slab model of the monoclinic HfO2 (010) surface (P21/c, free-standing, 5 cation layers), bare
functional: HSE06 on r2SCAN+rVV10 geometries
remark: not checked against measurements; it may have no barrier to the lower form; only metastable
surface energy σ (mean of both faces): 1.8 J m-2
ΔE_tot w.r.t. the bulk P21/c phase: 587.3 meV per cation
absolute value of the vacuum-level discontinuity across the film: 0.09 eV